DFT results

## ThCo2Be3Al6 (P6/mmm, #191)
DFT-r2SCAN results
magnetic moment per atom: 0.00 μB per atom

## La4Gd12Al16O47 (Pm)
DFT-r2SCAN results
remark: the magnetic order is undecided
magnetic moment per atom: 0.35 μB per atom

## La16CuAu23Al7I (P1)
DFT-r2SCAN results
magnetic moment per atom: 0.00 μB per atom

## ordered Mg0.5Cd0.5As2 (F222, #22)
DFT-r2SCAN results
magnetic moment per atom: 0.00 μB per atom

## strontium peroxide (I4/mmm, #139)
DFT-HSE06 results
magnetic moment per atom: 0.00 μB per atom

## Bi2In4S9 (P2_1/m, #11)
r2SCAN+rVV10 results
magnetic moment per atom: 0.00 μB per atom

## CoTcSi14N32 (P-1, #2)
DFT-r2SCAN results
remark: the magnetic order is undecided
magnetic moment per atom: 0.04 μB per atom

## hafnium nitride (P6_3/mmc, #194)
DFT-PBEsol results
magnetic moment per atom: 0.00 μB per atom

## CaCdO2 (I41/amd)
DFT-r2SCAN results
magnetic moment per atom: 0.00 μB per atom

## Li2NbO3 (Immm, #71)
DFT-r2SCAN results
magnetic moment per atom: 0.00 μB per atom

## ordered Na0.5Li0.5ZnGaSi3S3 (C2/m, #12)
r2SCAN+rVV10 results
magnetic moment per atom: 0.00 μB per atom

## CuMgBeInTe4 (I-4, #82)
r2SCAN+rVV10 results
magnetic moment per atom: 0.00 μB per atom

## LiYTe5 (Cmcm, #63)
DFT-r2SCAN results
magnetic moment per atom: 0.00 μB per atom

## Cu2BeSiSe4 (I-42m)
r2SCAN+rVV10 results
magnetic moment per atom: 0.00 μB per atom

## LaCo2AsN (Cmcm, #63)
DFT-r2SCAN results
magnetic moment per atom: 0.00 μB per atom

## Sc2WO6 (P21/c)
DFT-r2SCAN results
magnetic moment per atom: 0.00 μB per atom

## Ni3Al2Se6 (P-3m1, #164)
r2SCAN+rVV10 results
remark: the magnetic order is undecided
magnetic moment per atom: 0.18 μB per atom

## Co3NiIr2 (Pm, #6)
DFT-r2SCAN results
magnetic moment per atom: 1.33 μB per atom

## ThHf2Se6 (P-31m, #162)
r2SCAN+rVV10 results
magnetic moment per atom: 0.00 μB per atom

## Ca2Y2Bi3 (R-3m, #166)
r2SCAN+rVV10 results
magnetic moment per atom: 0.14 μB per atom

## BaZn2Si2 (I4/mmm)
DFT-r2SCAN results
magnetic moment per atom: 0.00 μB per atom

## CsY3S4 (R-3m)
r2SCAN+rVV10 results
magnetic moment per atom: 0.00 μB per atom

## Zr5Ge3 (Pnma, #62)
DFT-r2SCAN results
magnetic moment per atom: 0.00 μB per atom

## La5IrS4 (I4/m)
DFT-r2SCAN results
magnetic moment per atom: 0.00 μB per atom

## Al2Te2S (Cc, #9)
r2SCAN+rVV10 results
magnetic moment per atom: 0.00 μB per atom

## Sc2CoGa (Fm-3m)
DFT-r2SCAN results
magnetic moment per atom: 0.00 μB per atom

## CuHgCdTe3 (C2/m, #12)
r2SCAN+rVV10 results
magnetic moment per atom: 0.00 μB per atom

## K3ScBr6 (P2_1/c, #14)
r2SCAN+rVV10 results
magnetic moment per atom: 0.00 μB per atom

## CuGa2O2(PO4) (C2, #5)
DFT-HSE06 results
magnetic moment per atom: 0.00 μB per atom

## Ag5MgBeAl5Te12 (C2, #5)
HSEsol results
magnetic moment per atom: 0.00 μB per atom

## BaGe6 (R-3m, #166)
r2SCAN+rVV10 results
magnetic moment per atom: 0.00 μB per atom

## Ba7YF17 (F-43m, #216)
DFT-r2SCAN results
magnetic moment per atom: 0.00 μB per atom